Within r²SCAN+rVV10, HfSnPt2Se8 in P2/m is found to have an orientationally averaged effective hole mass (harmonic average) of 0.482 mₑ. WMo3Te8 in Imm2 was studied in r²SCAN+SOC, where its orientationally averaged effective hole mass (harmonic average) equals 0.558 mₑ. Within PBEsol, BaAl2SnO6 in R-3 is found to have an orientationally averaged effective hole mass (harmonic average) of 1.723 mₑ, a Hill-averaged shear modulus GH of 53.91 GPa, an isotropic Young's modulus in the Voigt–Reuss–Hill (VRH) scheme of 139.1 GPa, a C11 of 261.6 GPa, a C12 of 77.94 GPa and a C13 of 37.92 GPa. Mg5OSe4 in I-4m2 was studied in PBEsol, where its orientationally averaged effective hole mass (harmonic average) equals 1.463 mₑ, its Hill-averaged shear modulus GH equals 21.63 GPa, its isotropic Young's modulus in the Voigt–Reuss–Hill (VRH) scheme equals 57.54 GPa, its C11 equals 94.89 GPa and its C12 equals 44.97 GPa. Within PBEsol+D4, rubidium dibromoiodate in R-3m is found to have an orientationally averaged effective hole mass (harmonic average) of 1.106 mₑ, a Hill-averaged shear modulus GH of 5.47 GPa, an isotropic Young's modulus in the Voigt–Reuss–Hill (VRH) scheme of 14.39 GPa, a C11 of 21.85 GPa and a C12 of 11.08 GPa. Within PBEsol, K3Ag2AuF6 in C2/m (remark: doubtful) is found to have an orientationally averaged effective hole mass (harmonic average) of 7.136 mₑ. In2BP3 in I-4m2 was studied in r2SCAN, where its orientationally averaged effective hole mass (harmonic average) equals 0.194 mₑ. ScInW2O8 in P-3m1 was studied in v2-sregTM (remark: doubtful), where its orientationally averaged effective hole mass (harmonic average) equals 3.203 mₑ. Rb2InBiBrCl5 in P1 was studied in PBEsol, where its orientationally averaged effective hole mass (harmonic average) equals 0.282 mₑ, its Hill-averaged shear modulus GH equals 4.88 GPa, its isotropic Young's modulus in the Voigt–Reuss–Hill (VRH) scheme equals 13.29 GPa, its Γ-point frequency of the computational cell's topmost phonon branch equals 230.0 cm-1, its energy of mixing ΔE_mix (reference states: Rb2InBiCl6 and Rb2InBiBr6, both in space group R3) equals -0.281 meV per atom and its polycrystalline Poisson's ratio ν (Hill average) equals 0.361. Na2CdSiSeTe3 in Cm was studied in r2SCAN (remark: doubtful), where its orientationally averaged effective hole mass (harmonic average) equals 0.728 mₑ. Within r²SCAN+D3(BJ), antimony orthophosphate in Cmcm (remark: doubtful) is found to have an orientationally averaged effective hole mass (harmonic average) of 0.656 mₑ. Cd2Hg3Te5 in I-4m2 was studied in HLE16, where its orientationally averaged effective hole mass (harmonic average) equals 0.120 mₑ. Within optB88-vdW, BaMg3S4 in P63/mmc is found to have an orientationally averaged effective hole mass (harmonic average) of 0.441 mₑ. Within r2SCAN, GaAl2BN4 in Pm (remark: doubtful) is found to have an orientationally averaged effective hole mass (harmonic average) of 0.762 mₑ. MgCa4O5 in I4/m was studied in N12, where its orientationally averaged effective hole mass (harmonic average) equals 0.915 mₑ. Cd2InPN4 in Pmn21 was studied in r²SCAN+D4, where its orientationally averaged effective hole mass (harmonic average) equals 1.085 mₑ.